When one He atom on free-standing graphene with a four-atom hole (one C and its three neighbours) (at the transition state for passing through) is calculated with r2SCAN+rVV10, the distance from the sheet's mid-plane is 0.00 Å, the lateral distance from the defect's centre is 0.00 Å, the Bader charge of He is -0.03 e, the shortest distance from the guest He to the sheet's C is 2.27 Å, the widening of the opening (mean in-plane move of the nearest atoms away from the guest) is 0.02 Å and the largest displacement of an atom of the sheet is 0.02 Å.
We ran r2SCAN+rVV10 on a single Y atom adsorbed on a free-standing 1H-MoS2 monolayer containing one substitutional Re at one Mo site (at its landing site) (remark: this method missed its lab check) and found that its distance from the sheet's mid-plane is 2.78 Å.
When single zirconium adatom on suspended monolayer PtS2 (1T polytype) without defects (at the highest point of the minimum-energy path through the sheet) is calculated with r2SCAN+rVV10, the distance from the sheet's mid-plane is 1.38 Å.
We ran r2SCAN+rVV10 on one Xe atom on free-standing monolayer h-BN with a 13-atom hole (the three rings about one B) whose 9 rim atoms each carry one H (at the transition state for passing through) and found that its distance from the sheet's mid-plane is 0.01 Å, its lateral distance from the defect's centre is 0.01 Å, its Bader charge of Xe is 0.03 e, its shortest distance from the guest Xe to the sheet's H is 2.94 Å, its widening of the opening (mean in-plane move of the nearest atoms away from the guest) is 0.01 Å and its largest displacement of an atom of the sheet is 0.19 Å.